DFT results

r²SCAN on HSE06 geometries predicts that the complex formed by a H interstitial and Ca on the Al site (H_i–Ca_Al) in AlN (charge -1, spin 1/2, about Cs symmetry, nucleus: Al with 4 N at 1.85 to 1.94 Å and 1 H at 2.00 Å, 2.0 Å from the atom with the most spin, mean of 2 alike) (remark: this charge is never the stable one; the isotropic part lacks core polarization) has an isotropic ²⁷Al hyperfine coupling a of -7.27 MHz and an axial ²⁷Al hyperfine coupling b (A∥ = a + 2b) of 0.80 MHz. r²SCAN on HSE06 geometries predicts that the complex formed by Ga on the Al site and Ga on the Al site (Ga_Al–Ga_Al) in sapphire (Al2O3) (charge -1, spin 1/2, about C1 symmetry, nucleus: Al with 6 O at 1.80 to 1.99 Å, 3.72 Å from the atom with the most spin) (remark: this charge is never the stable one; the isotropic part lacks core polarization) has an isotropic ²⁷Al hyperfine coupling a of 14.7 MHz and an axial ²⁷Al hyperfine coupling b (A∥ = a + 2b) of 0.54 MHz.